According to r²SCAN, CaLaCd2 (space group Fm-3m) (on the lattice of CaLaRh2) has a nearest-neighbor distance averaged over all atoms of 3.020 angstrom and a mean bond length between the Cd site and its 8 nearest neighbours of 3.020 angstrom. At the GFN1-xTB (tight binding) level, Sn9Si (space group R3m) (+3% biaxial strain in the (0001) plane) (remark: without LO-TO splitting) shows a highest phonon wavenumber at q = 0 (without LO–TO splitting) of 317 cm^-1. According to HSE, ordered In0.6Al0.4P0.8Sb0.2 (space group Imm2) (constrained to the In3Al2As4Sb lattice) has a calculated smallest direct gap of 0.876 eV. According to PET-OMat-S (machine-learned potential), ordered In0.4Ga0.6As0.2P0.8 (space group Imm2) has a mean atomic volume of 23.6 Å³ per atom. According to PET-OMat-S (machine-learned potential), GaAl2As2Sb (space group Cm) (remark: without LO-TO splitting) has a highest phonon wavenumber at q = 0 (without LO–TO splitting) of 342 cm^-1. According to GGA-PBEsol, KGaO2 (potassium metagallate) (space group I-42d) has an incompressibility of 66 GPa. At the HSE06+D3(BJ) level, HfPt2Te6 (space group R-3) (remark: doubtful: it relaxed to a cell whose proportions differ from the given one's by over 8%) shows a formation energy from the elements of -0.52 eV per atom. At the r²SCAN level, CuScAl4O8 (space group R3m) (remark: without LO-TO splitting) shows a highest phonon wavenumber at q = 0 (without LO–TO splitting) of 763 cm^-1.